Simulation summary

- Ir7Rh [Fm-3m], Au substituting for Ir (next to 10 Ir and 2 Rh), 1 in 28: r2SCAN (remark: doubtful) substitutional energy 1.0 eV
- Sn4SiGe5 [#8], Bi substitutional on Sn (Bi_{Sn}) (site 2 of 4), on 1 of 12 sublattice sites: r2SCAN substitutional energy 1.0 eV